Calculated properties

Task: estimate the r2SCAN meta-GGA result for Li6CdF12 (R-3).
Answer: site moments (Cd) 0.14 μB

Q: What does r2SCAN meta-GGA give for Fe2Rh3Al (Cmmm)?
A: The site moments (Fe) is 3.40 μB and the site moments (Al) is -0.04 μB.

Task: estimate the r2SCAN meta-GGA result for intermetallic EuGaAl3 (I4mm).
Answer: site moments (Eu) 6.85 μB

Q: What does r2SCAN meta-GGA give for intermetallic Ni5Rh6Pt (Cmmm)?
A: The site moments (Pt) is 0.36 μB.

Q: What does r²SCAN+U give for calcium iron oxide (Ca2FeO4) (I4_1/acd)?
A: The site moments (Fe) is 3.42 μB.

Q: What does r²SCAN+rVV10 give for RbSr2PuBr8 (P2/m)?
A: The site moments (Pu) is 4.80 μB.

Q: What does r2SCAN meta-GGA give for calcium protactinium vanadium oxide (CaPaV2O8) (I-4m2)?
A: The site moments (Pa) is 0.25 μB.

Q: What does r2SCAN meta-GGA give for Mn2MoAl (P4/mmm)?
A: The site moments (Mn) is 3.34 μB, the site moments (Mo) is -0.99 μB and the site moments (Al) is -0.12 μB.

Task: estimate the r2SCAN meta-GGA result for Ba3CrPu2O9 (P-3m1).
Answer: site moments (Cr) -2.40 μB

Task: estimate the r²SCAN+U result for rubidium molybdenum fluoride (Rb2MoF6) (P-3m1).
Answer: site moments (Mo) 1.11 μB and site moments (F) 0.03 μB

Q: What does r2SCAN meta-GGA give for barium zinc fluoride (Ba2ZnF7) (C2/c)?
A: The site moments (Zn) is 0.18 μB.

Task: estimate the r2SCAN meta-GGA result for scandium arsenide (Sc4As3) (I-43d).
Answer: site moments (Sc) 0.38 μB and site moments (As) -0.03 μB

Q: What does r2SCAN meta-GGA give for intermetallic ScMnRh2 (P4/mmm)?
A: The site moments (Sc) is -0.09 μB, the site moments (Mn) is 4.01 μB and the site moments (Rh) is 0.37 μB.

Task: estimate the r²SCAN+rVV10 result for cesium yttrium uranium sulfide (Cs3Y2US6) (C2/m).
Answer: site moments (U) 2.59 μB

Q: What does r²SCAN+U give for cesium cobalt plutonium bromide (CsCo2PuBr8) (R-3)?
A: The site moments (Co) is 2.58 μB and the site moments (Pu) is -4.77 μB.

Task: estimate the r²SCAN+U+rVV10 result for CsMnSbCl6 (P312).
Answer: site moments (Mn) 4.50 μB

Q: What does r2SCAN meta-GGA give for intermetallic Nb3CrFe8 (R3m)?
A: The site moments (Cr) is 2.99 μB.

Q: What does r2SCAN meta-GGA give for rubidium plutonium fluoride (RbPuF5) (C2/c)?
A: The site moments (Pu) is 3.45 μB.

Task: estimate the r²SCAN+rVV10 result for Na2Mn2VTe6 (C2/m).
Answer: site moments (Mn) 3.89 μB and site moments (V) 2.16 μB

Task: estimate the r²SCAN+rVV10 result for C22H24CoN4O8 (P-1).
Answer: site moments (Co) 2.60 μB

Task: estimate the r2SCAN meta-GGA result for intermetallic FeRhPt3 (Cmcm).
Answer: site moments (Fe) 3.49 μB and site moments (Rh) 0.93 μB

Task: estimate the r2SCAN meta-GGA result for Fe6CoIr (Cmmm).
Answer: site moments (Co) 1.97 μB and site moments (Ir) 0.77 μB

Task: estimate the r2SCAN meta-GGA result for intermetallic La2Co15Al2 (R-3m).
Answer: site moments (La) -0.24 μB and site moments (Al) -0.08 μB

Task: estimate the r²SCAN+rVV10 result for sodium actinium neptunium sulfide (Na4Ac3NpS8) (R-3m).
Answer: site moments (Np) 3.67 μB